According to spin-polarized r2SCAN+rVV10 on geometries relaxed without spin, a shorted capacitor of polar (Pca21) Hf0.5Zr0.5O2 (001) between Ti-ended TiN(111) electrodes (8 cation planes thick, ordered alloy, rock-salt TiN strained to fit the film, abrupt single-domain model, polarization counted from cubic fluorite, with Pt in place of the metal of the electrode's first plane at its top interface, at the bottom electrode) (remark: the same calculation in r2SCAN+rVV10 missed its lab check; an electrode reconstructed; includes any change in the interface's bonding) has a change in the electron barrier on polarization switching (pointing away from the electrode minus toward it) of 0.58 eV.
At the PBEsol on r2SCAN+rVV10 geometries level, (0001)-oriented wurtzite Al$_{0.67}$Sc$_{0.33}$N between short-circuited titanium-terminated TiN(111) electrodes (8 cation planes thick, ordered alloy with zigzag chains of the rarer cation, rock-salt TiN strained to fit the film, single domain, with Y in place of all the outermost cations at its top interface, at the top electrode) (remark: the same calculation in r2SCAN+rVV10 missed its lab check; the electrode is strained by up to 5.6%; an interface reacted; carriers spilled into the film in r2SCAN+rVV10, so barriers and fields reflect a pinned band edge, not the interface; includes any change in the interface's bonding) shows a change in the electron barrier on polarization switching (pointing away from the electrode minus toward it) of -1.55 eV.
According to LDA on r2SCAN+rVV10 geometries, a shorted capacitor of polar (Pca21) HfO2 (001) between Re(0001) electrodes (8 cation planes thick, hcp Re strained to fit the film, abrupt single-domain model, polarization counted from cubic fluorite) (remark: the same calculation in r2SCAN+rVV10 missed its lab check; the electrode is strained by up to 5.3%; includes any change in the interface's bonding) has a change in the electron barrier on polarization switching (pointing away from the electrode minus toward it) of -1.23 eV.
At the RPBE on r2SCAN+rVV10 geometries level, a ferroelectric Pca2_1 ZrO$_2$(111) film sandwiched between Ru(0001) electrodes under short-circuit conditions (6 cation planes thick, hcp Ru strained to fit the film, abrupt single-domain model, polarization counted from cubic fluorite, with 1/2 O removed and 1/2 F added for each outermost cation at its top interface, at the bottom electrode) (remark: the same calculation in r2SCAN+rVV10 missed its lab check; includes any change in the interface's bonding) shows a change in the electron barrier on polarization switching (pointing away from the electrode minus toward it) of -0.25 eV.
At the PBEsol with a finer k-mesh on r2SCAN+rVV10 geometries level, a shorted capacitor of polar (Pca21) Hf0.5Zr0.5O2 (001) between Ta(110) electrodes (8 cation planes thick, ordered alloy, bcc Ta strained to fit the film, abrupt single-domain model, polarization counted from cubic fluorite) (remark: the same calculation in r2SCAN+rVV10 missed its lab check; includes any change in the interface's bonding) shows a change in the electron barrier on polarization switching (pointing away from the electrode minus toward it) of -0.53 eV.
At the PBEsol with a finer k-mesh on r2SCAN+rVV10 geometries level, a short-circuited W(110)/wurtzite Al$_{0.67}$Sc$_{0.33}$N(0001)/W(110) capacitor (8 cation planes thick, ordered alloy with zigzag chains of the rarer cation, bcc W strained to fit the film, abrupt single-domain model, with 1 N added for each outermost cation at its top interface, at the top electrode) (remark: the same calculation in r2SCAN+rVV10 missed its lab check; an electrode reconstructed; includes any change in the interface's bonding) shows a change in the electron barrier on polarization switching (pointing away from the electrode minus toward it) of 0.37 eV.
At the TASK on r2SCAN+rVV10 geometries level, a shorted capacitor of tetragonal (P4mm) PbZr0.5Ti0.5O3 (001) between Ru(0001) electrodes (11 cation planes thick, ending in (Zr,Ti)O2, ordered alloy, hcp Ru strained to fit the film, abrupt single-domain model) (remark: the same calculation in r2SCAN+rVV10 missed its lab check; includes any change in the interface's bonding) shows a change in the electron barrier on polarization switching (pointing away from the electrode minus toward it) of 0.35 eV.
At the PBEsol on r2SCAN+rVV10 geometries level, a shorted capacitor of polar (Pca21) HfO2 (001) between Cu(111) electrodes (8 cation planes thick, fcc Cu strained to fit the film, abrupt single-domain model, polarization counted from cubic fluorite) (remark: the same calculation in r2SCAN+rVV10 missed its lab check; the electrode is strained by up to 5.3%; includes any change in the interface's bonding) shows a change in the electron barrier on polarization switching (pointing away from the electrode minus toward it) of -0.57 eV.